Calculated properties

| Compound | Theory | Remark | Result |
|---|---|---|---|
| film of Y on ZnTe (110) | r2SCAN with HSE06 band edges | this method failed a lab check: a barrier's change between two contacts on one III–V crystal; this method failed a lab check: a barrier's change between two nitrides or other such compounds on Si or Ge | electron barrier 0.660 eV; hole barrier 1.30 eV |
| Im-3m Ta (110) contact on I4/mmm Ca2ZnN2 (001), lattice match 3 | r2SCAN+rVV10 with HSE06 band edges | this method failed a lab check: a barrier's change between two metals on one substrate | electron barrier 0.735 eV; hole barrier 0.863 eV |
| Pnma IrSi(011) on Pmn21 Ag3PSe4(110) | r2SCAN+rVV10 with HSE06 band edges | this method failed a lab check: a barrier's change between two metals on one substrate | electron barrier 0.604 eV; hole barrier 0.724 eV |
| Im-3m Mo (100) contact on Fm-3m BaO (100), lattice match 2 | r2SCAN+rVV10 with HSE06 band edges | this method failed a lab check: a barrier's change between two metals on one substrate | electron barrier 0.175 eV; hole barrier 3.05 eV |
| Im-3m V(110) on Pca21 ZrO2(210), fit 2 | r2SCAN+rVV10 with HSE06 band edges | this method failed a lab check: a barrier's change between two metals on one substrate | electron barrier 1.07 eV; hole barrier 4.43 eV |
| Cmcm ZrSi2 (021) contact on Pm-3m KMgF3 (110), lattice match 2 | r2SCAN+rVV10 with HSE06 band edges | this method failed a lab check: a barrier's change between two metals on one substrate | electron barrier 2.79 eV; hole barrier 7.00 eV |
| Fm-3m Au (111) contact on P-421m BaS3 (101), lattice match 2 | r2SCAN+rVV10 with HSE06 band edges | this method failed a lab check: a barrier's change between two metals on one substrate | electron barrier 1.31 eV; hole barrier 1.14 eV |
| interface between Rh (001) and SrO (001) | r2SCAN+rVV10 with HSE06 band edges | - | electron barrier 2.46 eV |
| ML GeS on a TiN (100) electrode | r2SCAN+rVV10 with HSE06 band edges | this method failed a lab check: a barrier's change between two contacts, against spectra | electron barrier 0.323 eV; hole barrier 2.08 eV |
| ML SnS2 on a Ti (0001) electrode | r2SCAN+rVV10 with HSE06 band edges | the sheet didn't stay whole; this method failed a lab check: a barrier's change between two contacts, against spectra | electron barrier 1.10 eV; hole barrier 1.36 eV |
| ML PtS2 on a TiSe2 electrode | r2SCAN+rVV10 with HSE06 band edges | this method failed a lab check: a barrier's change between two contacts, against spectra | electron barrier 1.21 eV; hole barrier 1.44 eV |
| Cmcm CaTi2O4 (021) contact on I4/mmm Ba2SnO4 (001), lattice match 2 | r2SCAN+rVV10 with HSE06 band edges | this method failed a lab check: a barrier's change between two metals on one substrate | electron barrier 1.02 eV; hole barrier 3.40 eV |
| Fm-3m Al (100) contact on Cmc21 Cs2S3 (110) | r2SCAN+rVV10 with HSE06 band edges | this method failed a lab check: a barrier's change between two metals on one substrate | electron barrier 1.87 eV; hole barrier 0.547 eV |
| ML MoSi2N4 on a NiTe2 electrode | r2SCAN+rVV10 with HSE06 band edges | this method failed a lab check: a barrier's change between two contacts, against spectra | electron barrier 0.958 eV; hole barrier 1.42 eV |
| Fm-3m Cu(111) on Fm-3m K2S(111) | r2SCAN+rVV10 with HSE06 band edges | this method failed a lab check: a barrier's change between two metals on one substrate | electron barrier 2.56 eV; hole barrier 0.796 eV |
| Fm-3m HoS (100) contact on I4/m XeIF7 (001) | r2SCAN+rVV10 with HSE06 band edges | this method failed a lab check: a barrier's change between two metals on one substrate; 4f levels left out | electron barrier 0.968 eV; hole barrier 3.73 eV |